First-principles data

compound; case; functional; remark; result
single manganese solute atom on a substitutional site 1.2 Å below the (110) surface of copper; -; rev-vdW-DF2; -; "height of the manganese atom over the uppermost atoms of the pristine surface -1.12 Å; off-center displacement of Mn 0.04 Å; minimum Mn–Cu interatomic distance 2.52 Å; net Bader charge of Mn 0.54 e; change in the slab's magnetic moment 4.0 μB; maximum host-atom displacement 0.05 Å"
layer of Ti adatoms on the Si-terminated C49-TiSi2(021) surface (a < c < b setting); lateral cell area: 1.36 nm²; RPBE//rev-vdW-DF2; "not checked against measurements; the surface itself rearranges"; mean energy of formation per adsorbate from Ti(s) at 5.2 per nm² -0.19 eV
the gas-phase dissociation BCl2(O2CH) → BCl(O2CH) + Cl; -; CCSD(T)//ωB97X-D3(BJ); not checked against measurements; bond strength (BDE, 0 K) 4.37 eV
perovskite SrTiO3 with 1 Al and 1 Nb both substituting for Ti per 8 formula units; lowest-energy configuration found, zero stress, space group Pm, pseudocubic axes a ≤ b ≤ c, single-domain response at 0 K and constant strain; r2SCAN+rVV10 with PBEsol's Born charges and ε∞; "this method missed its lab check; functionals disagree over twofold along one direction; the cell is polar, so this may be a frozen ferroelectric's response; omits the quantum motion that keeps real SrTiO3 non-polar"; "min. principal dielectric constant (static) 105; intermediate principal static relative permittivity 122; static relative permittivity ε_r (maximum principal value) 327"
bulk tetragonal (P42/nmc) ZrO2; clamped to the polar phase's lattice in its (100) plane, pseudocubic indices, fourfold axis in the plane along the polar phase's long axis; r2SCAN+rVV10; not checked against measurements; energy relative to the polar phase at that lattice 33 meV per formula unit
wurtzite Al0.67Sc0.33N(0001) film sandwiched between two Pt(111) electrodes under short-circuit boundary conditions; 8 cation planes thick, ordered alloy with zigzag chains of the rarer cation, fcc Pt strained to fit the film, single domain; r2SCAN+rVV10; not checked against measurements; "minimum in-plane principal strain applied to the electrode to match the film (positive for tension) 1.3 %; max. principal electrode strain for lattice matching to the film (tensile > 0) 1.8 %"
amorphous In-Ga-Zn oxide (In:Ga:Zn = 5:1:6); "O atom (bonded to 2 In, 1 Ga and 1 Zn; 3.22 Å from the defect) at interstitial H (charge -1; as H on metal; nearest metals In at 1.9 Å, Zn at 1.9 Å, Zn at 3.0 Å, In at 3.1 Å and In at 3.3 Å)"; LAK on r2SCAN geometries; "such values missed their lab check; a learned potential made the glass; usually not the lowest form at this charge"; ¹⁷O C_Q -2.94 MHz
a-Hf2Si2O5N2; reaction Si-O + HF → Si-F + H-O of one molecule with one Si-O bond, for one 1.68 Å bond taken as typical, between an attacked Si with 2 O and 2 N nearest neighbours and a leaving O with 1 Si and 2 Hf at 92° and 127° to the bond; transition-state theory on r2SCAN+rVV10; "not checked against measurements; a learned potential made the glass; other bonds change too; the highest of 2 saddles; the attacked bond doesn't fully break; a higher saddle may lie on the way; no tunnelling or back reaction"; "log₁₀(k_0/s⁻¹) at 25 °C, with the zero-point term absorbed into the prefactor k_0 14.0; log₁₀(k_0/s⁻¹) at 400 °C, with the zero-point term absorbed into the prefactor k_0 13.5; log₁₀(k_0/s⁻¹) at 900 °C, with the zero-point term absorbed into the prefactor k_0 13.4"
a-InGaZnO4 obtained at a quenching rate of 3 K ps⁻¹; "H atom (of a hydroxyl; nearest O at 0.988 and 1.82 Å; its O has Zn at 2.11 Å (which has 5 O), In at 2.24 Å (6 O), Zn at 2.48 Å (5 O)) at interstitial H (charge -1; as a hydroxyl; nearest metals In at 2.5 Å, In at 2.5 Å, In at 2.7 Å, Zn at 2.8 Å and Zn at 2.8 Å)"; HSE06 on r2SCAN geometries; "such values missed their lab check, which had only other elements; a learned potential made the glass; it may ionize in a larger cell; metals trap two of the electrons, and in HSE06 such forms are almost never as stable as charge +1; includes a lasting rearrangement of the glass"; "²H QCC (C_Q) 0.221 MHz; EFG tensor asymmetry 0.06"
a Si dangling bond (backed by two N and one O) near the interface of Si4O5N2 on Si(001); 1.9 Å into the amorphous Si4O5N2 from interface 1, total charge 0, reaction: Si-H + HF → Si-F + H2; r2SCAN+rVV10; "one path at one site in one model; not checked against measurements"; "relative energy of the initial configuration (zero: neutral passivated defect alone + gaseous HF) -0.50 eV; saddle-point energy measured from the neutral passivated site and a gas-phase HF molecule at infinite separation 1.11 eV; E_FS relative to isolated neutral passivated site + HF(g) -1.56 eV; asymptotic reaction energy (separated reactants to separated products) -1.44 eV"
an adlayer of NO on Si-terminated TiSi(210) (axes b < c < a); 0.97 nm² cell; rev-vdW-DF2; "the surface itself rearranges; a forced packing, past saturation"; "Φ at 13.3 adsorbates per nm² 5.75 eV; mean net charge per adsorbate from Bader analysis, coverage 13.3 per nm² -1.03 e"
uncovered monoclinic HfO2 (001); etch step CF4(g) → CF3 (on 1 Hf and 1 O) + F (on 2 Hf) (CF4 breaking its C-F bond), A = 1.06 nm² per surface cell; r2SCAN+rVV10; the surface is metastable, as it has a lower form; "fluorine-carbon distance in the transition-state geometry, for the bond that breaks 2.09 Å; lower bound on the imaginary frequency of the transition state 276 cm^-1"